nitrogen substituting for oxygen in amorphous gallium zinc oxide with Ga:Zn = 1:5, charge -1, as a nitride ion, with N bonded to Zn at 1.88 Å, Zn at 1.93 Å, Zn at 1.96 Å, Zn at 2.11 Å / r²SCAN (remark: a learned potential made the glass) / ω_max of the defect (harmonic, host fixed): 589 1/cm / Bader charge q_Bader of that N: -1.48 e